transition-state theory on r2SCAN+rVV10 gives the reaction Hf(NMe2)4 → Hf(NMe2)3* + NMe2* (Hf(NMe2)4 = tetrakis(dimethylamido)hafnium) at a full inhibitor layer of butylamine (bound by BuNH2 → C4H10N* + ½ H2; 2.5 per nm²) on clean (0001) surface of ruthenium (surface cell area 1.57 nm², p = 10 Pa) (remark: not checked against measurements; from a constrained structure, not a true saddle; the inhibitors move aside, over an unknown barrier; with estimated vibrations) a log₁₀ of the Arrhenius prefactor for the surface reaction starting from the adsorbed state, in s⁻¹, at 250 °C of 8.6 and a log10 of the rate constant from the adsorbed state in s⁻¹ at 250 °C of -13.4.

r2SCAN ΔSCF on r2SCAN+rVV10 geometries gives an N atom (bonded to 2 N) of intact adsorbed benzotriazole on OH-terminated amorphous Al2O3 (7.2 OH nm⁻²) (surface coverage 0.90 nm⁻²) (remark: not checked against measurements; one small patch, and a learned potential made the glass; the surface is metastable, as it has a lower form) a core-level N 1s binding-energy shift (relative to N bonded to 2 N in gaseous benzotriazole) of -0.01 eV, an initial-state part of the N 1s shift (relative to N bonded to 2 N in gaseous benzotriazole) of 1.04 eV and a final-state (screening) part of the N 1s shift (relative to N bonded to 2 N in gaseous benzotriazole) of -1.05 eV.

optB88-vdW//rev-vdW-DF2 predicts that Ta(HCl)(NH) adsorbed on the N termination of epsilon-TaN(10-11) (remark: the same calculation in rev-vdW-DF2 missed its lab check; some starts fell apart, so it may be short-lived) has a formation energy taking Ta(s), HCl(g), NH3(g) and H2(g) as the reference states of -0.99 eV.

transition-state theory on RPBE//r2SCAN+rVV10 predicts that the reaction SiH4(g) + Cl* → H* + SiH3Cl(g) (exchange with a surface group; the two bonds swap partners) at a surface Ge atom on Cl-covered Ge(111) (1.25 nm² cell) (remark: not checked against measurements) has a log10 of the reaction rate per free site in s⁻¹ from the gas at 1 Torr and 300 °C of -17.3, a log10 of the reaction rate per free site in s⁻¹ from the gas at 1 Torr and 400 °C of -14.2 and a log10 of the reaction rate per free site in s⁻¹ from the gas at 1 Torr and 500 °C of -12.0.

a collision-limit estimate on ωB97M-V//PBE0-D3(BJ) predicts that the gas-phase reaction TiCl4(NMe3) → TiCl4 + NMe3 (remark: not checked against measurements) has an upper bound on log10(k∞/s⁻¹) at 200 °C of 11.2 and an upper bound on log10(k∞/s⁻¹) at 300 °C of 12.5.

DFT-r2SCAN predicts that an In atom (bonded to 6 O; 3.88 Å from the defect) at an O vacancy holding one H (charge +1; as H on metal; the missing O was bonded to 2 Ga and 1 Zn; nearest metals Ga at 1.8 Å, Zn at 1.8 Å, Ga at 2.9 Å, Zn at 3.8 Å and Ga at 3.9 Å) in amorphous InGaZnO4 (remark: not checked against measurements; a learned potential made the glass; without the cell's charged background, about 0.2 eV higher per unit of positive charge; with the core hole its sign may differ) has an initial-state In 1s core-level binding energy shift relative to the In average in the defect-free film of -0.13 eV and an In 1s binding energy shift without final-state effects, relative to the same atom in the absence of the defect of 0.04 eV.

PBE0-D3(BJ)//ωB97X-D3(BJ) predicts that the gas-phase reaction MoCl5 + Si(OH)(OSiH3)3 → Mo(OSi(OSiH3)3)Cl4 + HCl (second reactant: a molecular model of a lone silanol; surface modeled: silica) (remark: not checked against measurements) has an enthalpy barrier at 298 K with respect to the free reactants on the doublet potential energy surface of -9.6 kJ/mol.

RPBE predicts that intergranular diffusion of Si along the Σ5 (310)[001] symmetrical tilt boundary in fcc Cu (remark: the same calculation in r2SCAN missed its lab check) has an Em of the Si–vacancy complex on Cu sites, ∥ [001] of 0.64 eV, an Em of the Si–vacancy complex on Cu sites, ∥ [1-30] of 0.89 eV, a migration energy of the Si interstitial or interstitialcy along [001] of 0.44 eV and a migration energy of the Si interstitial or interstitialcy along [1-30] of 0.93 eV.